optB88-vdW//r2SCAN+rVV10 gives the reaction MoO2(acac)2 → MoO(acac)2* + O* (MoO2(acac)2 = bis(acetylacetonato)dioxomolybdenum) on bare copper(111) (1.48 nm² supercell) (remark: not checked against measurements) a reaction energy from the separated reactants to the adsorbed products of -0.59 eV. optB88-vdW//r2SCAN+rVV10 predicts that the reaction TaCl5 → TaCl4* + Cl* at a full inhibitor layer of aniline (bound by aniline → C6H6N* + ½ H2; 2.7 per nm²) on bare W(110) (1.48 nm² cell) (remark: not checked against measurements) has a reaction energy from the separated reactants to the adsorbed products of -1.23 eV. HSE06-D3(BJ)//r2SCAN+rVV10 predicts that the reaction Si-H* + Ru(PhEt)(Et-chd) → Si-Ru(Et-chd)(PhEt·H)* (Ru(PhEt)(Et-chd) = (1-ethyl-1,4-cyclohexadiene)(ethylbenzene)ruthenium) on α-cristobalite SiO$_2$(101) with a surface Si-H density of 4.9 nm⁻² (1.63 nm² supercell) (remark: not checked against measurements; the path runs on past a lower product) has an E(adsorbed products) − E(separated reactants), with the surface annealed of 0.33 eV. r2SCAN+rVV10 gives the reaction Ru(tmm)(CO)3 → Ru(tmm)(CO)2* + CO* (Ru(tmm)(CO)3 = tricarbonyl(trimethylenemethane)ruthenium) at a full inhibitor layer of 2,2,6,6-tetramethyl-3,5-heptanedione (enol) (bound by Hthd → C11H19O2* + ½ H2; 1.7 per nm²) on bare TiN(100) slab (1.78 nm² supercell) (remark: not checked against measurements) a reaction energy from the separated reactants to the adsorbed products of -0.06 eV. r2SCAN+rVV10 gives the reaction Ru(cymene)(chd·H)* + H2 → RuH(cymene)* + chd·H2 on amorphous Ta2O5 with 4.7 OH per nm², carrying the product of O-H* + Ru(cymene)(chd) → O-Ru(cymene)(chd·H)* (1.27 nm² cell) (remark: not checked against measurements; one patch of a glass that a learned potential made; other bonds change too; the slab has a lower form) a reaction energy from the separated reactants to the adsorbed products of 0.38 eV, an overall reaction energy, separated reactants to separated products of 0.54 eV and an energy cost of desorbing the volatile by-product of 0.17 eV. HSE06-D3(BJ)//r2SCAN+rVV10 gives the reaction Hf(MeCp)2Me(OMe) → Hf(MeCp)2(OMe)* + Me* (Hf(MeCp)2Me(OMe) = methoxo(methyl)bis(methylcyclopentadienyl)hafnium) on a-HfO$_2$ (F coverage: 6.7 nm⁻²) (1.19 nm² supercell) (remark: not checked against measurements; one patch of a glass that a learned potential made; the slab has a lower form) an E(adsorbed products) − E(separated reactants), with the surface annealed of -1.78 eV. r2SCAN+rVV10 gives the reaction O-H* + MoOCl4 → O-MoOCl3* + HCl on Si$_{0.5}$Ge$_{0.5}$(100) with Si-OH and Ge-H on every dimer, zigzagging between the two sides of the row (1.22 nm² supercell) (remark: not checked against measurements; one random arrangement of the alloy) a reaction energy from the separated reactants to the adsorbed products of -1.05 eV, an overall reaction energy, separated reactants to separated products of -0.86 eV and an energy cost of desorbing the volatile by-product of 0.20 eV. optB88-vdW//r2SCAN+rVV10 predicts that the reaction Co(CO)3(NO) → Co(CO)2(NO)* + CO* at a full inhibitor layer of (dimethylamino)trimethylsilane (bound by SiMe3(NMe2) → SiC5H14N* + ½ H2; 1.9 per nm²), less one molecule per cell, on bare ruthenium(0001) (1.57 nm² supercell) (remark: not checked against measurements) has a reaction energy from the separated reactants to the adsorbed products of -3.76 eV. optB88-vdW//r2SCAN+rVV10 predicts that the reaction Ru(EtCp)2 → C14H17Ru* + H* (by C-H scission; Ru(EtCp)2 = bis(ethylcyclopentadienyl)ruthenium) at a full inhibitor layer of bis(dimethylamino)dimethylsilane (bound by SiMe2(NMe2)2 + H* → SiC4H12N* + C2H7N; 1.9 per nm²) on disordered RuO$_2$ on Ru(0001) with an OH density of 3.8 nm⁻² (ruthenium native-oxide model) (1.57 nm² supercell) (remark: not checked against measurements; its electronic state is in doubt; one patch of a glass that a learned potential made) has a reaction energy from the separated reactants to the adsorbed products of 1.88 eV. optB88-vdW//r2SCAN+rVV10 predicts that the reaction [C6H6N]* + HfCl4 → Cl* + [C6H6N]HfCl3 at a full inhibitor layer of aniline (bound by aniline + OH* → C6H6N* + H2O; 4.9 per nm²), less one molecule per cell, on hydroxylated wz-ZnO(0001) slab with a bridging OH surface density of 5.6 nm⁻² (1.44 nm² supercell) (remark: not checked against measurements; the polar slab has an unscreened field) has an overall reaction energy, separated reactants to separated products of 0.62 eV. r2SCAN+rVV10 predicts that the reaction Ru(C5H5)Et(CO)2* + H2 → RuH(C5H5)(CO)2* + C2H6 on amorphous Si3N4 with 4.3 NH2 and 4.3 NH per nm², carrying the product of RuCpEt(CO)2 → RuC9H10O2* (with new covalent bonds) (1.16 nm² cell) (remark: not checked against measurements; its edge-sharing tetrahedra may be unusually reactive; one patch of a glass that a learned potential made; the reference surface relaxed to a lower form; the slab has a lower form) has a reaction energy from the separated reactants to the adsorbed products of 1.37 eV, an overall reaction energy, separated reactants to separated products of 1.95 eV, a ΔE$_{rxn}$ (separated reactants → separated products, surface annealed) of -0.78 eV and an energy cost of desorbing the volatile by-product of 0.58 eV. HSE06-D3(BJ)//r2SCAN+rVV10 predicts that the reaction RuH(dmpd)* + H2 → RuH2* + Hdmpd on Si(100)-(2×1), with one H on each dimer atom, carrying the product of Si-H* + Ru(dmpd)2 → Si-Ru(dmpd)* + Hdmpd (with further changes of bonds) (1.18 nm² supercell) (remark: not checked against measurements; other bonds change too; the precursor's own reaction is doubtful) has a reaction energy from the separated reactants to the adsorbed products of -0.09 eV, an overall reaction energy, separated reactants to separated products of 1.59 eV and an energy cost of desorbing the volatile by-product of 1.68 eV. r2SCAN+rVV10 gives the reaction MoCl5 → MoCl4* + Cl* at a full inhibitor layer of (dimethylamino)trimethylsilane (bound by SiMe3(NMe2) → SiC3H9* + C2H6N*; 1.1 per nm²) on Mo(110), with half a layer of O in threefold hollows (2×1) (1.82 nm² cell) (remark: not checked against measurements; other bonds change too; the inhibitors move aside, over an unknown barrier) a reaction energy from the separated reactants to the adsorbed products of -3.61 eV. optB88-vdW//r2SCAN+rVV10 gives the reaction O-H* + Hf(NMe2)4 → O-Hf(NMe2)3* + HNMe2 (Hf(NMe2)4 = tetrakis(dimethylamido)hafnium) on hydroxylated hexagonal La$_2$O$_3$(0001) (10.0 OH/nm²) (1.20 nm² supercell) (remark: not checked against measurements; other bonds change too; the slab has a lower form; the surface has many forms, and lower ones may exist) a reaction energy from the separated reactants to the adsorbed products of -2.25 eV, an overall reaction energy, separated reactants to separated products of -1.92 eV and an energy cost of desorbing the volatile by-product of 0.33 eV. rev-vdW-DF2//r2SCAN+rVV10 gives the reaction Si3H8 → SiH2(SiH3)* + SiH3* on unpassivated, adsorbate-free p(2x2) Ge(100) with asymmetric surface dimers (1.28 nm² supercell) (remark: not checked against measurements) a reaction energy from the separated reactants to the adsorbed products of -1.73 eV. rev-vdW-DF2//r2SCAN+rVV10 predicts that the reaction C4H7O* + H2O → butanal + OH* at a full inhibitor layer of butanal (bound by butanal → C4H7O* + ½ H2; 6.1 per nm²) on bare Co(0001) (1.47 nm² cell) (remark: r2SCAN+rVV10 missed its lab check on layers' densities and losses; other bonds change too) has an overall reaction energy, separated reactants to separated products of 0.88 eV and an energy cost of desorbing the volatile by-product of 0.06 eV. HSE06-D3(BJ)//r2SCAN+rVV10 predicts that the reaction Mo(PhEt)(PhEt·H)* + H2 → MoH(PhEt)* + PhEt·H2 on O-Mo(PhEt)(PhEt·H)*-modified a-Al$_2$O$_3$ (7.2 OH per square nanometre), the chemisorbed product of O-H* + Mo(PhEt)2 → O-Mo(PhEt)(PhEt·H)* (2.22 nm² supercell) (remark: not checked against measurements; one patch of a glass that a learned potential made; the slab has a lower form) has a reaction energy from the separated reactants to the adsorbed products of 0.63 eV, an overall reaction energy, separated reactants to separated products of 1.77 eV and an energy cost of desorbing the volatile by-product of 1.15 eV. optB88-vdW//r2SCAN+rVV10 gives the reaction Hf(NMe2)4 → Hf(NMe2)3* + NMe2* (Hf(NMe2)4 = tetrakis(dimethylamido)hafnium) at a full inhibitor layer of (dimethylamino)trimethylsilane (bound by SiMe3(NMe2) → SiC5H14N* + ½ H2; 1.9 per nm²) on bare cubic-phase TaN(100) with a distortion (1.54 nm² supercell) (remark: not checked against measurements; its electronic state is in doubt; the ideal slab's distortion is peculiar to this cell) a reaction energy from the separated reactants to the adsorbed products of -0.68 eV. r2SCAN+rVV10 gives the reaction O-H* + Mo(MeCp)(CO)2(NO) → O-Mo(CO)2(NO)* + MeCpH (Mo(MeCp)(CO)2(NO) = dicarbonyl(methylcyclopentadienyl)(nitrosyl)molybdenum) on amorphous MoO3 with 4.1 OH per nm² (a model of molybdenum's native oxide) (1.46 nm² cell) (remark: not checked against measurements; one patch of a glass that a learned potential made) a reaction energy from the separated reactants to the adsorbed products of -0.98 eV. rev-vdW-DF2//r2SCAN+rVV10 predicts that the reaction Mo(cht)(CO)3 → Mo(cht)(CO)2* + CO (Mo(cht)(CO)3 = tricarbonyl(cycloheptatriene)molybdenum) on wurtzite CoO(0001) with 5.7 bridging OH per nm² (a model of cobalt's native oxide) (1.40 nm² cell) (remark: not checked against measurements; this method nearly closes the oxide's gap) has a reaction energy from the separated reactants to the adsorbed products of -0.53 eV, an overall reaction energy, separated reactants to separated products of 0.50 eV, a ΔE$_{rxn}$ (separated reactants → separated products, surface annealed) of 0.16 eV and an energy cost of desorbing the volatile by-product of 1.03 eV. r2SCAN+rVV10 gives the reaction SiMe3(NMe2) → SiMe3* + NMe2* (SiMe3(NMe2) = (dimethylamino)trimethylsilane) on bare Rh(111) (0.99 nm² cell) (remark: not checked against measurements; r2SCAN+rVV10's magnetism here may be an artefact) a reaction energy from the separated reactants to the adsorbed products of -1.86 eV.